DFT results

- CdPt₂Ca₂ in Immm, r2SCAN structure, axes a < b < c: PBEsol + Boltzmann transport with a constant relaxation time (remark: the same calculation in r2SCAN missed its lab check on Hall coefficients for a constant mean free path) ordinary Hall coefficient for B ∥ a and ωcτ ≪ 1 at 295 K (RH < 0 for electrons) -0.656 ×10⁻¹⁰ m³/C, initial slope dρ_H/dB of the ordinary Hall resistivity for B ∥ b at 295 K (negative if electron-like) -1.32 ×10⁻¹⁰ m³/C, normal Hall coefficient at 295 K in a weak magnetic field parallel to c (negative for n-type conduction) -0.708 ×10⁻¹⁰ m³/C, 295 K ordinary Hall coeff. (low field, avg. over directions, − for electrons, + for holes) -0.896 ×10⁻¹⁰ m³/C
- CdPt₅P in P4/mmm, r2SCAN structure: r²SCAN + Boltzmann transport with a constant mean free path (remark: this method missed its lab check; a component's sign depends on the scattering that is assumed) ordinary Hall coefficient for B ∥ a and ωcτ ≪ 1 at 295 K (RH < 0 for electrons) 5.34 ×10⁻¹⁰ m³/C, normal Hall coefficient at 295 K in a weak magnetic field parallel to c (negative for n-type conduction) 2.07 ×10⁻¹⁰ m³/C, 295 K ordinary Hall coeff. (low field, avg. over directions, − for electrons, + for holes) 4.25 ×10⁻¹⁰ m³/C
- dinickel silicide (Ni₂Si) in Pnma, r2SCAN structure, axes b < a < c: PBEsol + Boltzmann transport with a constant mean free path (remark: the same calculation in r2SCAN missed its lab check; the mean Hall coefficient's sign depends on the scattering that is assumed) ordinary Hall coefficient for B ∥ a and ωcτ ≪ 1 at 295 K (RH < 0 for electrons) -0.232 ×10⁻¹⁰ m³/C, initial slope dρ_H/dB of the ordinary Hall resistivity for B ∥ b at 295 K (negative if electron-like) -1.72 ×10⁻¹⁰ m³/C, normal Hall coefficient at 295 K in a weak magnetic field parallel to c (negative for n-type conduction) 0.116 ×10⁻¹⁰ m³/C, 295 K ordinary Hall coeff. (low field, avg. over directions, − for electrons, + for holes) -0.612 ×10⁻¹⁰ m³/C
- AlPt₂Mg₃ in Fd3̄m, r2SCAN structure: HSE06 + Boltzmann transport with a constant relaxation time (remark: the same calculation in r2SCAN missed its lab check on Hall coefficients for a constant mean free path) normal Hall coefficient at 295 K (low field, negative for n-type conduction) -1.04 ×10⁻¹⁰ m³/C
- B2 IrSc in Pm3̄m, r2SCAN structure: r²SCAN with spin–orbit coupling + Boltzmann transport with a constant relaxation time (remark: the same calculation in r2SCAN missed its lab check on Hall coefficients for a constant mean free path) normal Hall coefficient at 295 K (low field, negative for n-type conduction) 16.5 ×10⁻¹⁰ m³/C
- C15 Ni₂Zr, r2SCAN structure: LAK + Boltzmann transport with a constant mean free path (remark: the same calculation in r2SCAN missed its lab check; the lattice has imaginary phonons at 295 K in one or more functionals; the mean Hall coefficient's sign depends on the scattering that is assumed) normal Hall coefficient at 295 K (low field, negative for n-type conduction) 0.751 ×10⁻¹⁰ m³/C
- RbAgF3 in I4/mcm, r2SCAN structure: HSE06 + Boltzmann transport with a constant mean free path (remark: the same calculation in r2SCAN missed its lab check; the mean Hall coefficient's sign depends on the scattering that is assumed) ordinary Hall coefficient for B ∥ a and ωcτ ≪ 1 at 295 K (RH < 0 for electrons) -9.38 ×10⁻¹⁰ m³/C, normal Hall coefficient at 295 K in a weak magnetic field parallel to c (negative for n-type conduction) 8.60 ×10⁻¹⁰ m³/C, 295 K ordinary Hall coeff. (low field, avg. over directions, − for electrons, + for holes) -3.39 ×10⁻¹⁰ m³/C
- SrCd2 in Imma, r2SCAN structure, axes a < b < c: r²SCAN + Boltzmann transport with a constant relaxation time (remark: this method missed its lab check on Hall coefficients for a constant mean free path) ordinary Hall coefficient for B ∥ a and ωcτ ≪ 1 at 295 K (RH < 0 for electrons) -2.64 ×10⁻¹⁰ m³/C, initial slope dρ_H/dB of the ordinary Hall resistivity for B ∥ b at 295 K (negative if electron-like) 6.96 ×10⁻¹⁰ m³/C, normal Hall coefficient at 295 K in a weak magnetic field parallel to c (negative for n-type conduction) 2.31 ×10⁻¹⁰ m³/C, 295 K ordinary Hall coeff. (low field, avg. over directions, − for electrons, + for holes) 2.21 ×10⁻¹⁰ m³/C
- δ-ZrH2 in Fm-3m, r2SCAN structure: LAK + Boltzmann transport with a constant mean free path (remark: the same calculation in r2SCAN missed its lab check; the lattice has imaginary phonons at 295 K in one or more functionals) normal Hall coefficient at 295 K (low field, negative for n-type conduction) -1.63 ×10⁻¹⁰ m³/C
- Ni₃La₂ in Cmce, r2SCAN structure, axes a < c < b: r²SCAN + Boltzmann transport with a constant relaxation time (remark: this method missed its lab check on Hall coefficients for a constant mean free path; the mean Hall coefficient's sign depends on the scattering that is assumed) ordinary Hall coefficient for B ∥ a and ωcτ ≪ 1 at 295 K (RH < 0 for electrons) 1.31 ×10⁻¹⁰ m³/C, initial slope dρ_H/dB of the ordinary Hall resistivity for B ∥ b at 295 K (negative if electron-like) 4.32 ×10⁻¹⁰ m³/C, normal Hall coefficient at 295 K in a weak magnetic field parallel to c (negative for n-type conduction) -1.18 ×10⁻¹⁰ m³/C, 295 K ordinary Hall coeff. (low field, avg. over directions, − for electrons, + for holes) 1.49 ×10⁻¹⁰ m³/C
- Rh₈Sr₃B₆ in Fmmm, r2SCAN structure, axes a < b < c: LAK + Boltzmann transport with a constant relaxation time (remark: the same calculation in r2SCAN missed its lab check on Hall coefficients for a constant mean free path) ordinary Hall coefficient for B ∥ a and ωcτ ≪ 1 at 295 K (RH < 0 for electrons) 5.52 ×10⁻¹⁰ m³/C, initial slope dρ_H/dB of the ordinary Hall resistivity for B ∥ b at 295 K (negative if electron-like) 2.47 ×10⁻¹⁰ m³/C, normal Hall coefficient at 295 K in a weak magnetic field parallel to c (negative for n-type conduction) 6.46 ×10⁻¹⁰ m³/C, 295 K ordinary Hall coeff. (low field, avg. over directions, − for electrons, + for holes) 4.82 ×10⁻¹⁰ m³/C
- Ga₂RhLi in Fm3̄m, r2SCAN structure: LAK + Boltzmann transport with a constant mean free path (remark: the same calculation in r2SCAN missed its lab check) normal Hall coefficient at 295 K (low field, negative for n-type conduction) 0.643 ×10⁻¹⁰ m³/C
- La2CCl in R-3m, r2SCAN structure: r²SCAN with spin–orbit coupling + Boltzmann transport with a constant relaxation time (remark: the same calculation in r2SCAN missed its lab check on Hall coefficients for a constant mean free path; so anisotropic that a polycrystal's value can lie far from the mean) ordinary Hall coefficient for B ∥ a and ωcτ ≪ 1 at 295 K (RH < 0 for electrons) -5.41 ×10⁻¹⁰ m³/C, normal Hall coefficient at 295 K in a weak magnetic field parallel to c (negative for n-type conduction) -4.39 ×10⁻¹⁰ m³/C, 295 K ordinary Hall coeff. (low field, avg. over directions, − for electrons, + for holes) -5.07 ×10⁻¹⁰ m³/C
- ReNbSi in P6̄2m, r2SCAN structure: LAK + Boltzmann transport with a constant mean free path (remark: the same calculation in r2SCAN missed its lab check; so anisotropic that a polycrystal's value can lie far from the mean) ordinary Hall coefficient for B ∥ a and ωcτ ≪ 1 at 295 K (RH < 0 for electrons) -1.79 ×10⁻¹⁰ m³/C, normal Hall coefficient at 295 K in a weak magnetic field parallel to c (negative for n-type conduction) -1.83 ×10⁻¹⁰ m³/C, 295 K ordinary Hall coeff. (low field, avg. over directions, − for electrons, + for holes) -1.80 ×10⁻¹⁰ m³/C
- Re₂BiO₆ in C2/c, r2SCAN structure, axes b < c < a: r²SCAN + Boltzmann transport with a constant relaxation time (remark: this method missed its lab check on Hall coefficients for a constant mean free path; so anisotropic that a polycrystal's value can lie far from the mean) 295 K ordinary Hall coeff. (low field, avg. over directions, − for electrons, + for holes) -5.69 ×10⁻¹⁰ m³/C
- W2As3 in C2/m, r2SCAN structure, axes b < c < a: r²SCAN + Boltzmann transport with a constant mean free path (remark: this method missed its lab check; a component's sign depends on the scattering that is assumed; the bands' parts of the mean Hall coefficient nearly cancel, so unequal scattering could change even its sign) 295 K ordinary Hall coeff. (low field, avg. over directions, − for electrons, + for holes) -1.44 ×10⁻¹⁰ m³/C